Computed values

the second TS in the Si-N bond-breaking reaction of the SiCN model cluster Si(CH<sub>3</sub>)(NH<sub>2</sub>)<sub>2</sub>-NHSiH<sub>3</sub> with OH⁻(aq) (3 further explicit waters, etchant at 1 mol/L, associative path; at this point: Si-N breaks and H transfer) was studied in B3LYP-D4/C-PCM, where its r(Si–N_leaving) equals 2.057 angstrom and its magnitude of the unstable-mode frequency equals 1077 cm^-1.
the fourth transition state in the aqueous cleavage of the Si-N bond of Si(NH2)3-NHSi(OH)3 (a cluster model of silicon nitride) by HF (3 further explicit waters, etchant at 1 mol/L, associative path; at this point: Si-N breaks) was studied in B3LYP-D4/C-PCM, where its r(Si–N_leaving) equals 2.454 angstrom and its magnitude of the unstable-mode frequency equals 130 cm^-1.
Within B3LYP-D4/C-PCM, the second intermediate that forms as the H<sub>2</sub>PO<sub>4</sub>⁻ ion splits the Si–N bond of an aqueous Si(NH<sub>2</sub>)<sub>2</sub>(OH)-NHSiH<sub>3</sub> cluster used to model Si3N4 (3 further explicit waters, etchant at 1 mol/L, associative path; at this point: adduct) is found to have a r(Si–N_leaving) of 2.006 angstrom.
Within B3LYP-D4/C-PCM, the third transition state in the aqueous cleavage of the Si-N bond of Si(OSiH3)2(NH2)-NHSiH3 (a cluster model of silicon oxynitride) by HF (3 further explicit waters, etchant at 1 mol/L, associative path; at this point: 2 H transfers) is found to have a r(Si–N_leaving) of 1.879 angstrom and a magnitude of the unstable-mode frequency of 1226 cm^-1.
the third transition structure along the Si–N scission pathway for the aqueous reaction of OH⁻ with silicon nitride modeled as a Si(NHSiH<sub>3</sub>)(NH<sub>2</sub>)<sub>2</sub>-NH<sub>2</sub> cluster (3 further explicit waters, etchant at 1 mol/L, associative path; at this point: Si-N breaks) was studied in B3LYP-D4/C-PCM, where its r(Si–N_leaving) equals 2.447 angstrom and its magnitude of the unstable-mode frequency equals 122 cm^-1.
the first transition structure in the reaction where the OH⁻ anion cleaves the Si–N bond of Si(OH)<sub>3</sub>–NH<sub>2</sub> (a molecular model of silicon nitride) in water (4 further explicit waters, etchant at 1 mol/L, associative path; at this point: Si-O forms and H transfer) was studied in B3LYP-D4/C-PCM, where its r(Si–N_leaving) equals 1.728 angstrom, its magnitude of the unstable-mode frequency equals 144 cm^-1, its bond-forming Si–O distance equals 2.450 angstrom and its angle of the bond being formed to the leaving-group bond equals 80 deg.
Within B3LYP-D4/C-PCM, the third transition structure along the Si–N scission pathway for the aqueous reaction of NH<sub>2</sub>O⁻ with silicon nitride modeled as a Si(NH<sub>2</sub>)<sub>2</sub>F-NHSiH<sub>3</sub> cluster (3 further explicit waters, etchant at 1 mol/L, associative path; at this point: Si-O forms) is found to have a r(Si–N_leaving) of 1.759 angstrom, a magnitude of the unstable-mode frequency of 99 cm^-1, a bond-forming Si–O distance of 2.613 angstrom and an angle of the bond being formed to the leaving-group bond of 175 deg.
Within B3LYP-D4/C-PCM, the first intermediate in the aqueous cleavage of the Si-N bond of Si(NH2)3-N(SiH3)2 (a cluster model of silicon nitride) by H3PO4 with H3O⁺ (3 further explicit waters, etchant at 1 mol/L, its parts already together, associative path; at this point: adduct) is found to have a r(Si–N_leaving) of 1.744 angstrom, a new Si–O bond length of 1.681 angstrom and a ∠(new ligand–central atom–leaving group) of 110 deg.